{"compound": "NH3* dissociation to NH2* and H* on the Rh(211) surface with 1.7 preadsorbed EtCp ligands per nm²", "system": "surface cell area 1.78 nm²", "method": "harmonic transition-state theory on optB88-vdW//rev-vdW-DF2", "remark": "the same calculation in rev-vdW-DF2 missed its lab check on clean surfaces' barriers; any barrier to entering the layer is left out", "common logarithm of the reaction probability per surface collision from the gas phase at 300 °C, layer blocking not included": -2.4}
{"compound": "(CH3)3CN elimination from Mo((CH3)3CN)2(N(CH3)2)2* to Mo((CH3)3CN)(N(CH3)2)2* + (CH3)3CN* on Mo(110) with a CO precoverage of 4.6 per nm²", "system": "surface cell area 1.75 nm²", "method": "harmonic transition-state theory on RPBE//rev-vdW-DF2", "remark": "any barrier to entering the layer is left out; may be too fast, as any rise to the separated fragments isn't counted", "common logarithm of the reaction probability per surface collision from the gas phase at 300 °C, layer blocking not included": -16.5}
{"compound": "the reaction MoOCl4* → MoCl4* + O* on Si-terminated Mo3Si(110) precovered with 17.7 Mo per nm²", "system": "1.35 nm² cell", "method": "harmonic transition-state theory on rev-vdW-DF2", "remark": "this method missed its lab check on clean surfaces' barriers; the saddle has no imaginary mode on a rigid slab; may be too fast, as any rise to the separated fragments isn't counted; a reactant or product has no intact minimum", "log10 of the probability of reaction per surface impingement from the gas at 300 °C": 0.0}
{"compound": "HCOOH* → CHOH* + O* on Ir(111) at an hfac precoverage of 1.9 nm⁻²", "system": "1.61 nm² cell, hfac: hexafluoroacetylacetonate", "method": "harmonic transition-state theory on r²SCAN+rVV10//rev-vdW-DF2", "remark": "the same calculation in rev-vdW-DF2 missed its lab check on clean surfaces' barriers; any barrier to entering the layer is left out", "common logarithm of the reaction probability per surface collision from the gas phase at 300 °C, layer blocking not included": -4.1}
{"compound": "reaction Ru(EtCp)(dmpd)* → Ru(EtCp)* + dmpd* on Ru(10-15) precovered with 1.2 dmpd per nm²", "system": "1.69 nm² cell, dmpd: 2,4-dimethylpentadienyl", "method": "harmonic transition-state theory on RPBE//rev-vdW-DF2", "remark": "may be too fast, as any rise to the separated fragments isn't counted", "common logarithm of the reaction probability per surface collision from the gas phase at 300 °C, layer blocking not included": -23.6}
{"compound": "dissociation of adsorbed AlH(CH3)2 into adsorbed AlH(CH3) and CH3 on Al-terminated Al3Ti(110) with 8.6 preadsorbed Br atoms per nm²", "system": "surface cell area 1.4 nm²", "method": "harmonic transition-state theory on optB88-vdW//rev-vdW-DF2", "remark": "the same calculation in rev-vdW-DF2 missed its lab check on clean surfaces' barriers; the layer has a lower arrangement that the search missed; the barrier may be far too high, as the path may not begin at the reactant's lowest pose; the surface itself rearranges; counts from the reactant's rearranged layer; may include a further rebuilding of the surface; only an estimate, as no saddle converged", "common logarithm of the reaction probability per surface collision from the gas phase at 300 °C, layer blocking not included": -11.5}
{"compound": "the reaction Ni(tmeda)Cl2* → NiCl2* + tmeda* on Ni/Si-terminated NiSi(111) precovered with 2.6 N(CH3)2 per nm²", "system": "1.54 nm² cell, tmeda: tetramethylethylenediamine", "method": "harmonic transition-state theory on optB88-vdW//rev-vdW-DF2", "remark": "the same calculation in rev-vdW-DF2 missed its lab check on clean surfaces' barriers; the path may rise further; any barrier to entering the layer is left out; only an estimate, as no saddle converged; may be too fast, as any rise to the separated fragments isn't counted", "common logarithm of the reaction probability per surface collision from the gas phase at 300 °C, layer blocking not included": 0.0}
{"compound": "SiH3N(CH3)2* → N(CH3)2* + SiH3* step on Si-terminated tetragonal-phase MoSi2(112) at an Br pre-coverage of 6.5 nm⁻²", "system": "surface cell area 1.24 nm²", "method": "harmonic transition-state theory on RPBE//rev-vdW-DF2", "remark": "the layer has a lower arrangement that the search missed; the barrier may be too high, as the path starts above the reactants' lowest state; the surface itself rearranges; may be too fast, as any rise to the separated fragments isn't counted", "common logarithm of the reaction probability per surface collision from the gas phase at 300 °C, layer blocking not included": -38.6}
{"compound": "elementary step Si3H8* → SiH3SiH2SiH2* + H* on the Si termination of tetragonal WSi2(112) at 14.5 nm⁻² F precoverage", "system": "surface cell area 1.24 nm²", "method": "harmonic transition-state theory on r²SCAN+rVV10//rev-vdW-DF2", "remark": "the same calculation in rev-vdW-DF2 missed its lab check on clean surfaces' barriers; the layer has a lower arrangement that the search missed; the surface itself rearranges; counts from the reactant's rearranged layer; the top may be too high, as its layer is in a higher form than the reactant's; may include a further rebuilding of the surface", "common logarithm of the reaction probability per surface collision from the gas phase at 300 °C, layer blocking not included": -15.3}
{"compound": "reaction Cu(dmap)2* → Cu(dmap)* + dmap* on Al-terminated θ-CuAl2(001) precovered with 16.4 H per nm²", "system": "1.83 nm² cell, dmap: 1-dimethylamino-2-propoxide", "method": "harmonic transition-state theory on rev-vdW-DF2", "remark": "this method missed its lab check on clean surfaces' barriers; the surface itself rearranges; the layer rearranges into a higher form than its reference, and a lower one may exist; may include a further rebuilding of the surface; may be too fast, as any rise to the separated fragments isn't counted", "common logarithm of the reaction probability per surface collision from the gas phase at 300 °C, layer blocking not included": 0.0}
{"compound": "the reaction AlH(CH3)2* → AlH(CH3)* + CH3* on Al-terminated RuAl(100) precovered with 11.2 CO per nm²", "system": "1.07 nm² cell", "method": "harmonic transition-state theory on r²SCAN+rVV10//rev-vdW-DF2", "remark": "the same calculation in rev-vdW-DF2 missed its lab check on clean surfaces' barriers; the layer rearranges into a higher form than its reference, and a lower one may exist; the barrier may be too low, as DFT didn't follow the whole path", "common logarithm of the reaction probability per surface collision from the gas phase at 300 °C, layer blocking not included": -17.5}
{"compound": "transfer of one chlorine atom from NiCl2* to the surface, leaving NiCl*, on NiAl(110) (Al/Ni-terminated, 5.3 preadsorbed C2H5/nm²)", "system": "surface cell area 0.94 nm²", "method": "harmonic transition-state theory on r²SCAN+rVV10//rev-vdW-DF2", "remark": "the same calculation in rev-vdW-DF2 missed its lab check on clean surfaces' barriers; the layer has a lower arrangement that the search missed; the saddle has no imaginary mode on a rigid slab; counts from the reactant's rearranged layer; the top may be too high, as its layer is in a higher form than the reactant's", "common logarithm of the reaction probability per surface collision from the gas phase at 300 °C, layer blocking not included": 0.0}